When Co6Cu2AgAl6 (space group Fmmm) is calculated with r2SCAN (remark: doubtful: it includes the strain energy of another functional's geometry), the alloy formation enthalpy from the I4/mmm parent compounds Co2CuAl2 and Co2AgAl2 is 19.52 meV atom⁻¹.